Computed values

CH3CHOH adsorbed on Ru(0001) precovered with 1.3 PhEt per nm², 1.59 nm² cell, PhEt: ethylbenzene | rev-vdW-DF2 | d_min(C–Ru), adsorbate C to surface Ru: 2.14 Å | d_min(O–Ru), adsorbate O to surface Ru: 2.25 Å | d_max(C-H) within the adsorbate: 1.11 Å | C-C bond length of the adsorbed species: 1.52 Å | C–O bond distance in the adsorbate: 1.49 Å | O–H bond distance in the adsorbate: 0.99 Å